Calculated properties

formula & case & theory & remark & result \\
\hline
amorphous In-Ga-Zn oxide (In:Ga:Zn = 2:1:1) & O atom (bonded to 1 In, 1 Ga and 1 Zn; 3.36 Å from the defect) at an O vacancy holding one H (charge -1; as H on metal; the missing O was bonded to 2 In and 2 Zn; nearest metals Zn at 1.5 Å, Zn at 2.1 Å, In at 2.5 Å, In at 2.5 Å and In at 2.9 Å) & r²SCAN & such values missed their lab check; a learned potential made the glass; it may ionize in a larger cell; metals trap two of the electrons, and in HSE06 such forms are almost never as stable as charge +1; includes a lasting rearrangement of the glass & nuclear quadrupole coupling constant C_Q of ¹⁷O 3.53 MHz; ηQ 0.63 \\
a-InGaZnO₄ & O atom (bonded to 1 In and 2 Ga; to 1 In, 2 Ga and 1 Zn without the defect; 3.18 Å from the defect) at an O vacancy (charge +2; the missing O was bonded to 2 In, 1 Ga and 1 Zn; nearest metals Ga at 2.1 Å, In at 2.4 Å, Zn at 2.6 Å, In at 2.8 Å and Zn at 3.2 Å) & LAK on r2SCAN geometries & such values missed their lab check; a learned potential made the glass; includes a lasting rearrangement of the glass & nuclear quadrupole coupling constant C_Q of ¹⁷O 3.77 MHz \\
amorphous In-Ga-Zn oxide (In:Ga:Zn = 2:1:2) & O atom (bonded to 2 In and 1 Ga; 3.41 Å from the defect) at an O vacancy (charge +2; the missing O was bonded to 2 In and 1 Zn; nearest metals In at 2.3 Å, In at 2.4 Å, Zn at 2.8 Å, In at 2.8 Å and In at 3.1 Å) & HSE06 on r2SCAN geometries & such values missed their lab check; a learned potential made the glass & nuclear quadrupole coupling constant C_Q of ¹⁷O 4.68 MHz \\
amorphous In-Ga-Zn-O (In:Ga:Zn = 1:1:2) & O atom (of a hydroxyl; neighbours Zn at 1.97 Å (which has 4 O), Zn at 2.05 Å (4 O), In at 2.31 Å (5 O); H at 0.986 Å; 0.99 Å from the defect) at interstitial H (charge -1; as a hydroxyl; nearest metals Zn at 2.4 Å, Zn at 2.4 Å, Zn at 2.5 Å, Ga at 2.8 Å and In at 3.0 Å) & r²SCAN & such values missed their lab check; a learned potential made the glass; it may ionize in a larger cell; metals trap two of the electrons, and in HSE06 such forms are almost never as stable as charge +1 & nuclear quadrupole coupling constant C_Q of ¹⁷O -5.43 MHz; ηQ 0.44 \\
amorphous In-Ga-Zn-O (In:Ga:Zn = 1:1:4) & O atom (bonded to 1 In and 3 Zn; 3.12 Å from the defect) at an O vacancy (charge 0; the missing O was bonded to 4 Zn; nearest metals Zn at 1.7 Å, Zn at 1.8 Å, Zn at 2.0 Å, Zn at 2.1 Å and Zn at 2.8 Å) & r²SCAN & such values missed their lab check; a learned potential made the glass & nuclear quadrupole coupling constant C_Q of ¹⁷O -2.91 MHz; ηQ 0.65 \\
a-In-Ga-O (cation ratio In:Ga = 2:1) & O atom (bonded to 3 In and 1 Ga; 3.00 Å from the defect) at interstitial H (charge -1; as a hydroxyl; nearest metals Ga at 2.3 Å, In at 2.6 Å, Ga at 2.7 Å, In at 3.0 Å and Ga at 3.5 Å) & r²SCAN & such values missed their lab check; a learned potential made the glass; it may ionize in a larger cell; metals trap two of the electrons, and in HSE06 such forms are almost never as stable as charge +1; includes a lasting rearrangement of the glass & nuclear quadrupole coupling constant C_Q of ¹⁷O 1.45 MHz; ηQ 0.84 \\
amorphous In-Ga-Zn oxide (In:Ga:Zn = 1:3:6) & O atom (neighbours Ga at 1.90 Å (which has 3 O), Ga at 1.90 Å (4 O), Zn at 2.01 Å (4 O); 2.37 Å from the defect) at an O vacancy (charge 0; the missing O was bonded to 1 Ga and 3 Zn; nearest metals Zn at 2.1 Å, Zn at 2.1 Å, Zn at 2.5 Å, Ga at 2.6 Å and Ga at 3.1 Å) & r²SCAN & such values missed their lab check; a learned potential made the glass & nuclear quadrupole coupling constant C_Q of ¹⁷O 5.12 MHz; ηQ 0.46 \\
amorphous In-Ga-Zn oxide (In:Ga:Zn = 5:1:6) & O atom (bonded to 1 In and 3 Zn; 2.79 Å from the defect) at an O vacancy holding one H (charge -1; as H on metal; the missing O was bonded to 1 In, 1 Ga and 2 Zn; nearest metals Zn at 1.9 Å, Ga at 1.9 Å, In at 2.2 Å, Zn at 2.3 Å and Zn at 3.4 Å) & r²SCAN & such values missed their lab check; a learned potential made the glass; it may ionize in a larger cell; metals trap two of the electrons, and in HSE06 such forms are almost never as stable as charge +1 & nuclear quadrupole coupling constant C_Q of ¹⁷O -1.04 MHz; ηQ 0.62 \\
a-In-Zn-O (cation ratio In:Zn = 1:3) & O atom (bonded to 1 In and 3 Zn; 3.61 Å from the defect) at interstitial H (charge -1; as a hydroxyl; nearest metals Zn at 2.6 Å, In at 2.7 Å, In at 2.8 Å, Zn at 2.9 Å and Zn at 2.9 Å) & r²SCAN & such values missed their lab check; a learned potential made the glass; it may ionize in a larger cell; metals trap two of the electrons, and in HSE06 such forms are almost never as stable as charge +1 & nuclear quadrupole coupling constant C_Q of ¹⁷O -2.44 MHz; ηQ 0.70 \\
amorphous In-Ga-Zn-O (In:Ga:Zn = 3:1:2) & O atom (bonded to 2 In, 1 Ga and 1 Zn at 1.88 to 2.39 Å), defect-free, quenched sample 5 & LAK on r2SCAN geometries & such values missed their lab check; a learned potential made the glass & nuclear quadrupole coupling constant C_Q of ¹⁷O 3.53 MHz \\
amorphous In-Ga-Zn oxide (In:Ga:Zn = 2:2:1) & O atom (bonded to 3 In and 1 Zn; 2.60 Å from the defect) at interstitial H (charge +1; as a hydroxyl; nearest metals Zn at 2.3 Å, In at 2.5 Å, Zn at 2.6 Å, In at 2.6 Å and In at 2.8 Å) & r²SCAN & such values missed their lab check; a learned potential made the glass & nuclear quadrupole coupling constant C_Q of ¹⁷O -2.63 MHz; ηQ 0.57 \\
amorphous In-Ga-Zn-O (In:Ga:Zn = 4:2:3) & O atom (bonded to 2 In, 1 Ga and 1 Zn; 3.96 Å from the defect) at an O vacancy holding one H (charge +1; as H on metal; the missing O was bonded to 2 In and 1 Zn; nearest metals In at 2.0 Å, Zn at 2.1 Å, In at 2.1 Å, Ga at 3.5 Å and In at 3.5 Å) & LAK on r2SCAN geometries & such values missed their lab check; a learned potential made the glass & nuclear quadrupole coupling constant C_Q of ¹⁷O -1.79 MHz \\
amorphous Ga-Zn oxide (Ga:Zn = 1:2) & O atom (bonded to 1 Ga and 3 Zn; 3.90 Å from the defect) at interstitial H (charge -1; as H on metal; nearest metals Zn at 1.6 Å, Zn at 1.8 Å, Ga at 2.8 Å, Ga at 2.9 Å and Ga at 3.1 Å) & HSE06 on r2SCAN geometries & such values missed their lab check; a learned potential made the glass; usually not the lowest form at this charge & nuclear quadrupole coupling constant C_Q of ¹⁷O -2.73 MHz \\
amorphous In-Ga-Zn-O (In:Ga:Zn = 2:3:1) & O atom (bonded to 1 In and 2 Ga; 2.77 Å from the defect) at an O vacancy holding one H (charge -1; as H on metal; the missing O was bonded to 2 In and 1 Ga; nearest metals Ga at 1.8 Å, In at 2.2 Å, In at 2.2 Å, Ga at 3.4 Å and In at 3.5 Å) & r²SCAN & such values missed their lab check; a learned potential made the glass; it may ionize in a larger cell; metals trap two of the electrons, and in HSE06 such forms are almost never as stable as charge +1; includes a lasting rearrangement of the glass & nuclear quadrupole coupling constant C_Q of ¹⁷O 4.99 MHz; ηQ 0.86 \\
a-In-Ga-O (cation ratio In:Ga = 1:5) & O atom (bonded to 3 Ga; 3.12 Å from the defect) at an O vacancy (charge 0; the missing O was bonded to 3 Ga; nearest metals Ga at 1.5 Å, Ga at 1.6 Å, Ga at 2.2 Å, Ga at 3.5 Å and Ga at 3.9 Å) & LAK on r2SCAN geometries & such values missed their lab check; a learned potential made the glass & nuclear quadrupole coupling constant C_Q of ¹⁷O 4.17 MHz \\
a-In-Ga-O (cation ratio In:Ga = 3:1) & O atom (bonded to 3 In and 1 Ga at 1.88 to 2.31 Å), defect-free, quenched sample 4 & HSE06 on r2SCAN geometries & such values missed their lab check; a learned potential made the glass & nuclear quadrupole coupling constant C_Q of ¹⁷O 2.68 MHz \\
amorphous In-Ga-Zn-O (In:Ga:Zn = 4:1:1) & O atom (bonded to 3 In and 1 Zn; 3.76 Å from the defect) at interstitial H (charge -1; as H on metal; nearest metals In at 1.9 Å, In at 2.1 Å, In at 2.9 Å, In at 3.0 Å and Zn at 3.4 Å) & r²SCAN & such values missed their lab check; a learned potential made the glass; usually not the lowest form at this charge; the sign means little, as η is near 1 & nuclear quadrupole coupling constant C_Q of ¹⁷O 1.70 MHz; ηQ 0.93 \\
amorphous In-Ga-Zn-O (In:Ga:Zn = 3:2:1) & O atom (bonded to 2 In and 1 Zn at 2.06 to 2.09 Å), defect-free, quenched sample 1 & r2SCAN with semicore states & such values missed their lab check; a learned potential made the glass & nuclear quadrupole coupling constant C_Q of ¹⁷O 3.17 MHz \\
amorphous Ga-Zn oxide (Ga:Zn = 1:5) & O atom (bonded to 1 Ga and 2 Zn; 2.93 Å from the defect) at interstitial H (charge -1; as a hydroxyl; nearest metals Ga at 2.4 Å, Zn at 2.5 Å, Zn at 2.5 Å, Zn at 2.6 Å and Zn at 3.0 Å) & LAK on r2SCAN geometries & such values missed their lab check; a learned potential made the glass; it may ionize in a larger cell; metals trap two of the electrons, and in HSE06 such forms are almost never as stable as charge +1; includes a lasting rearrangement of the glass & nuclear quadrupole coupling constant C_Q of ¹⁷O 3.59 MHz \\
amorphous In-Ga-Zn-O (In:Ga:Zn = 1:2:1) & O atom (bonded to 3 Ga and 1 Zn at 1.84 to 2.31 Å), defect-free, quenched sample 1 & HSE06 on r2SCAN geometries & such values missed their lab check; a learned potential made the glass & nuclear quadrupole coupling constant C_Q of ¹⁷O -3.47 MHz \\
amorphous In-Ga oxide (In:Ga = 1:1) & O atom (bonded to 3 In and 1 Ga at 2.12 to 2.27 Å), defect-free, quenched sample 2 & r²SCAN & such values missed their lab check; a learned potential made the glass & nuclear quadrupole coupling constant C_Q of ¹⁷O -2.42 MHz; ηQ 0.86 \\
a-In-Zn-O (cation ratio In:Zn = 1:2) & O atom (bonded to 1 In and 3 Zn; 3.96 Å from the defect) at an O vacancy holding two H (charge +2; as one H on metal and a hydroxyl; the missing O was bonded to 2 In and 2 Zn; nearest metals Zn at 1.9 Å, In at 2.0 Å, In at 2.3 Å, Zn at 3.0 Å and Zn at 3.5 Å) & HSE06 on r2SCAN geometries & such values missed their lab check; a learned potential made the glass; the sign means little, as η is near 1 & nuclear quadrupole coupling constant C_Q of ¹⁷O 1.98 MHz \\
a-In-Zn-O (cation ratio In:Zn = 1:1) & O atom (bonded to 2 In and 2 Zn; 2.99 Å from the defect) at interstitial H (charge -1; as H on metal; nearest metals Zn at 1.7 Å, Zn at 1.8 Å, In at 2.2 Å, Zn at 3.3 Å and Zn at 3.3 Å) & LAK on r2SCAN geometries & such values missed their lab check; a learned potential made the glass; usually not the lowest form at this charge; includes a lasting rearrangement of the glass & nuclear quadrupole coupling constant C_Q of ¹⁷O 2.61 MHz \\